Formula, Symmetry, System, experiment, Method, Remark, Result
C1 Ta1, P6_3mc, -, "C1 Ta1 (phase not stated): formation enthalpy -144.1 kJ/mol (single crystal, 298.15 K, extrapolated to x = 1 from C1 Ta1_x data, oxygen bomb calorimetry)", GGA-PBEsol, -, heat of formation -0.05 eV atom⁻¹
C1 Mo1 Nb1 Si1, R3m, -3.6% biaxial strain in the (11-20) plane, -, MS2, -, DOS within ~0.2 eV of E_F 0.721 states/eV per atom; average electron speed at the Fermi level 3.810 10⁵ m/s
Lu4 O3 Te3, Cm, -, -, RPBE, doubtful: it includes the strain energy of another functional's geometry, heat of formation -2.35 eV atom⁻¹
Ni4 Si3 Zn3, Pm, -, -, GGA-PBEsol, -, average volume per atom 12.5 A^3/atom
GeSSe, -, "sheet, +2% biaxial strain in its plane", -, PW91, -, energy difference ΔE with respect to the unstrained lattice 8.015 meV per atom; average in-plane stress (tensile positive) 1.798 N/m
Ge2 Pb1 Sn1, R3m, -0.5% uniaxial strain along [0001], -, GGA-PBEsol, -, DOS within ~0.2 eV of E_F 0.131 states/eV per atom
Cd1 Hg1 S1 Te1, P2, -, -, PET-OMat-S (machine-learned potential), -, frequency of the lowest Γ-point optical mode (negative values denote imaginary frequencies) 16.63 cm⁻¹
Al3PAsSb, P3m1, -3% biaxial strain in the (0001) plane, -, r²SCAN, -, computed energy band gap 0.30 eV
BaSrTi2O6, Pm, -, -, vdW-DF-C09, -, electron effective mass m* 0.62 m0
WMoAs2I2, P-6m2, -, -, rev-vdW-DF2, -, length of lattice vector a 3.414 Å; c-axis lattice parameter 12.90 Å; density 8.716 g/cc; mean distance to the closest neighbouring atom 2.686 Å
Nb3 P4 Ta1, P1, C2 order, -, GGA-PBE, -, average volume per atom 16.0 A^3/atom
Se3 W1, Pm-3m, -, -, PET-MAD-S 1.6 (machine-learned potential), -, average volume per atom 29.2 A^3/atom
C1 Ge3 Si4, P-43m, -, -, GGA-PBE, -, length of lattice vector a 5.299 Å; density 3.820 g/cc; mean distance to the closest neighbouring atom 2.169 Å; minimum first-shell coordination distance d_min of C 2.034 Å; longest center-to-vertex distance in the C coordination polyhedron 2.034 Å
Nb1 S4 Sn1, -, sheet, -, GGA-PBEsol, -, length of lattice vector a 3.478 Å; lattice parameter b 6.418 Å; mean distance to the closest neighbouring atom 2.484 Å; distance between the outermost atomic planes 2.893 Å
MgCoO2, R-3m, -, -, vdW-DF2, -, net magnetization 0.75 μB/atom
O8 Si1 Sn1 Ti2, Pmmm, -, -, SevenNet-0 (machine-learned potential), -, frequency of the lowest Γ-point optical mode (negative values denote imaginary frequencies) -157.4 cm⁻¹
Mg3 O4 Zn1, Pm-3m, -1.2% uniaxial strain along [111], -, GGA-PBEsol, -, average volume per atom 9.4 A^3/atom
InGa3TeSe3, P3m1, +1.5% biaxial strain in the (0001) plane, -, PET-OMAD-S+D3(BJ) (machine-learned potential), -, average volume per atom 25.8 A^3/atom
NbVO4, P-6m2, -, -, PBE+D3(BJ), -, "density 5.061 g/cc; mean distance to the closest neighbouring atom 2.019 Å; length of lattice vector a 2.862 Å; c-axis lattice parameter 9.613 Å; ⟨d_NN⟩ (O site, 3-fold coordination) 2.019 Å"
Ni1 Ta2 Te5, -, sheet, -, r²SCAN, doubtful, DOS within ~0.2 eV of E_F 0.208 states/eV per atom
GeSc2SeTe3, Imm2, "+1.6% uniaxial strain along [010], other dimensions held", -, GGA-PBEsol, -, energy difference ΔE with respect to the unstrained lattice 2.506 meV per atom; applied uniaxial stress (σ > 0 for tension) 2.035 GPa
Pb4 S1 Te3, Pm, -, -, GGA-PBEsol, -, density 8.170 g/cc; mean distance to the closest neighbouring atom 3.054 Å; length of lattice vector a 7.745 Å; lattice parameter b 4.462 Å; c-axis lattice parameter 7.758 Å; β (conventional cell) 109.5 deg
Cd1 Pb5 Te6, C2/m, +4.5% uniaxial strain along [010], -, GGA-PBE, -, computed energy band gap 0.56 eV
Au3 Co2 Fe2, I4mm, -, -, EAM (force field), doubtful: it relaxed to a cell whose proportions differ from the given one's by over 8%; without LO-TO splitting, top zone-centre optical mode 257 cm⁻¹
Se4 Ta1 W1, P-3m1, +0.5% biaxial strain in the (0001) plane, -, r²SCAN+D3(BJ), -, DOS within ~0.4 eV of E_F 0.340 states/eV per atom; energy difference ΔE with respect to the unstrained lattice 0.742 meV per atom; average in-plane stress (tensile positive) 1.144 GPa
Bi1 Br8 Nb1, C2/m, -1.5% biaxial strain in the (001) plane, -, PBE+D3(BJ), -, length of lattice vector a 11.90 Å; lattice parameter b 7.919 Å; c-axis lattice parameter 8.837 Å; density 4.958 g/cc; mean distance to the closest neighbouring atom 2.605 Å; minimum first-shell coordination distance d_min of Bi 2.767 Å
HfTiN2, P4/mmm, on the lattice of HfZrN2, -, GGA-PBE, -, θ_D^el 548.9 K
C1 Mo1 Si1 Ti1, R3m, -, -, LAK, -, DOS within ~0.2 eV of E_F 0.713 states/eV per atom; average electron speed at the Fermi level 3.640 10⁵ m/s
Ge1 O4 Sn1, Pmn2_1, +2% uniaxial strain along [100], -, PBE0@PBE, -, computed energy band gap 3.37 eV
C3 Nb4 V2, C2/m, -, -, PET-OMAD-S (machine-learned potential), -, heat of formation -0.49 eV atom⁻¹
Mo1 Se3 Te1 W1, P3m1, "-2.4% uniaxial strain along [0001], other dimensions held", -, PET-OMAD-S+D3(BJ) (machine-learned potential), -, energy difference ΔE with respect to the unstrained lattice 3.663 meV per atom; applied uniaxial stress (σ > 0 for tension) -2.807 GPa
Nb1 O4 Zr1, Pc, -, -, GGA-PBEsol, -, length of lattice vector a 4.979 Å; lattice parameter b 5.168 Å; c-axis lattice parameter 5.031 Å; density 6.366 g/cc; mean distance to the closest neighbouring atom 2.056 Å; β (conventional cell) 90.58 deg